Computed values

Task: estimate the PBEsol result for KAlSeTe in I2$_1$2$_1$2$_1$ (under uniaxial strain of +3.6% in the [010] direction).
Answer: static relative permittivity 10.7

Q: What does PET-MAD-S 1.6 (machine-learned potential) give for CsYHgF$_6$ in P312 (under uniaxial strain of -1% in the [0001] direction)?
A: The total energy per atom referenced to zero strain is 0.109 meV atom⁻¹ and the longitudinal stress in uniaxial tension (+) or compression (−) is -0.157 GPa.

Q: What does PBEsol give for TiPdNiGa in F$\bar{4}$3m (at the lattice parameters of TiPdNiAl) (remark: without LO-TO splitting)?
A: The highest optical phonon frequency at Γ is 224 1/cm.

Task: estimate the r2SCAN+D3(BJ) result for AgInSeTe in I2$_1$2$_1$2$_1$ (remark: doubtful: it includes the strain energy of another functional's geometry).
Answer: heat of formation -0.41 eV/atom